{"formula": "CO adsorbed on Ru(10-15) precovered with 14.8 O per nm²", "case": "1.35 nm² cell", "xc": "rev-vdW-DF2", "remark": "the search may have missed a lower arrangement of the layer", "net Bader charge on the adsorbate [e]": -0.01, "work function change on adsorption [eV]": -0.22, "highest harmonic wavenumber of the adsorbate [cm-1]": 2035}
{"formula": "MeNH2 adsorbed on bare Mo(110)", "case": "molecular adsorption, coverage 0.89 nm⁻²", "xc": "r²SCAN+rVV10", "net Bader charge on the adsorbate [e]": 0.04, "work function change on adsorption [eV]": -0.82}